{"formula": "a-InGaZnO4 obtained at a quenching rate of 3 K ps⁻¹", "case": "O atom (bonded to 2 In, 1 Ga and 1 Zn at 1.88 to 2.25 Å), defect-free, quenched sample 6", "xc": "HSE06 on r2SCAN geometries", "remark": "such values missed their lab check; a learned potential made the glass", "C_Q (e²qQ/h) of ¹⁷O [MHz]": -2.56}
{"formula": "amorphous 3:2:1 indium-gallium-zinc oxide", "case": "O atom (bonded to 1 In, 1 Ga and 1 Zn; 3.19 Å from the defect) at an O vacancy holding one H (charge -1; as H on metal; the missing O was bonded to 2 In and 2 Ga; nearest metals Ga at 1.6 Å, Ga at 1.7 Å, In at 2.5 Å, In at 2.9 Å and In at 3.5 Å)", "xc": "DFT-r2SCAN", "remark": "such values missed their lab check; a learned potential made the glass; metals trap two of the electrons, and in HSE06 such forms are almost never as stable as charge +1; includes a lasting rearrangement of the glass", "C_Q (e²qQ/h) of ¹⁷O [MHz]": 4.75, "η (EFG)": 0.27}
{"formula": "amorphous In-Zn oxide (In:Zn = 5:1)", "case": "O atom (bonded to 4 In; 3.02 Å from the defect) at interstitial H (charge -1; as a hydroxyl; nearest metals Zn at 2.4 Å, In at 2.6 Å, In at 2.6 Å, In at 2.7 Å and In at 2.9 Å)", "xc": "DFT-r2SCAN", "remark": "such values missed their lab check; a learned potential made the glass; metals trap two of the electrons, and in HSE06 such forms are almost never as stable as charge +1; includes a lasting rearrangement of the glass", "C_Q (e²qQ/h) of ¹⁷O [MHz]": 2.59, "η (EFG)": 0.65}
{"formula": "amorphous ternary oxide containing gallium and zinc in a mole ratio of 1 to 2", "case": "O atom (bonded to 3 Zn at 1.90 to 1.91 Å), defect-free, quenched sample 3", "xc": "DFT-r2SCAN", "remark": "such values missed their lab check; a learned potential made the glass", "C_Q (e²qQ/h) of ¹⁷O [MHz]": 4.12, "η (EFG)": 0.88}